{"formula": "Nb2CS MAX phase", "xc": "r²SCAN", "orbital-resolved DOS at E_F for Nb 4d (eV⁻¹ per Nb atom)": 0.74, "orbital-resolved DOS at E_F for C 2p (eV⁻¹ per C atom)": 0.079, "orbital-resolved DOS at E_F for S 3p (eV⁻¹ per S atom)": 0.12}
{"formula": "Sc3Co2IrSn3 intermetallic", "sg": "P-62m, hexagonal", "xc": "r²SCAN", "mean Bader atomic volume of scandium [Å3]": 11.5, "mean Bader atomic volume of cobalt [Å3]": 20.4, "mean Bader atomic volume of iridium [Å3]": 22.7, "mean Bader atomic volume of tin [Å3]": 22.7}